Calculated properties

We ran HSE12s on CuSnSbSe<sub>3</sub>(010) surface [P2<sub>1</sub>/m, monoclinic] (t<sub>film</sub> = 6.0 Å) and found that its theoretical direct band gap is 1.379 eV. When In<sub>2</sub>GaP<sub>2</sub>As(010) surface [Cm, monoclinic] (t<sub>film</sub> = 4.1 Å) is calculated with HSE03, the conduction band minimum below the vacuum level is 3.4 eV. We ran DFT-PBEsol on a thin (10-11)-oriented layer of silica (thickness t ≈ 14 Å) and found that its length of lattice vector a is 4.949 Å, its lattice constant b is 13.86 Å, its mean nearest-neighbor separation is 1.597 Å and its z<sub>max</sub> − z<sub>min</sub> of the atomic positions is 12.23 Å. We ran PBE0 on As substituting for V in B-V2O5 [C2/c] (1 in 8) (remark: doubtful: the cell isn't fully relaxed) and found that its theoretical largest gap near E<sub>F</sub> is 3.874 eV and its theoretical occupied-unoccupied gap is 3.874 eV. Measurements on undoped V2O5 (Pmmn) find a band gap of 2.23 eV. We ran r²SCAN+SOC on neutral Rh<sub>Ge</sub> (site 1 of 4) in RhPd<sub>3</sub>Ge<sub>4</sub> [Pm, monoclinic] (32-atom simulation cell) and found that its electronic DOS in a window of about ±0.4 eV centered on the Fermi energy is 0.404 states/eV per atom. When RhPt2Cu5 [I4/mmm] is calculated with DFT-PBEsol, the electronic DOS in a window of about ±0.4 eV centered on the Fermi energy is 0.843 states/eV per atom. When WRh<sub>3</sub>(100) surface [Pmmn, orthorhombic] (t<sub>film</sub> = 10.8 Å) is calculated with HLE17, the work function is 5.5 eV. We ran r²SCAN+D3(BJ) on the (110) surface of Ta5WMo4 [P4/mmm] (9.0 Å film) and found that its theoretical E<sub>gap</sub> is 0.0 eV. When RbAlPH(11-20) surface [P6<sub>3</sub>mc, hexagonal] (t<sub>film</sub> = 9.9 Å) is calculated with DFT (LDA) (remark: doubtful: it includes the strain energy of another functional's geometry), the specific surface energy is 0.6 J/m2. We ran hybrid DFT (HSE06) on the (010) surface of AuSn3Sb [P21/c] (8.9 Å film) and found that its work function is 4.2 eV. We ran r²SCAN+D4 on S<sub>As</sub> in Ga<sub>6</sub>P<sub>4</sub>AsSb [Pm, monoclinic] (on 1 of 4 sublattice sites) and found that its theoretical largest gap near E<sub>F</sub> is 0.873 eV and its theoretical occupied-unoccupied gap is 0.000 eV. When palladium(II) selenide [P4<sub>2</sub>/m, tetragonal] is calculated with AM05, the electronic DOS in a window of about ±0.4 eV centered on the Fermi energy is 0.422 states/eV per atom. When Zn<sub>Si</sub> (5-fold site) in MgLa<sub>2</sub>Cu<sub>4</sub>Si<sub>3</sub> [C222, orthorhombic] (on 1 of 9 sublattice sites) is calculated with DFT (r2SCAN), the electronic DOS in a window of about ±0.4 eV centered on the Fermi energy is 0.456 states/eV per atom. We ran DFT-PBEsol on ScAl3Ge2Se2 [I4/mmm] and found that its formation energy from the elements is -0.4 eV atom⁻¹. We ran DFT (LDA) on neutral v<sub>Zn</sub> (site 2 of 7) in Zn<sub>7</sub>S<sub>5</sub>SeTe [R3m, rhombohedral] (42-atom simulation cell) and found that its theoretical largest gap near E<sub>F</sub> is 0.975 eV and its theoretical occupied-unoccupied gap is 0.000 eV. When the point defect F_O (site 1 of 3) in ReCoSr2O6 [P2_1/c] (1 out of 24) is calculated with DFT (r2SCAN) (remark: not the ground state; doubtful), the substitutional energy is -0.7 eV.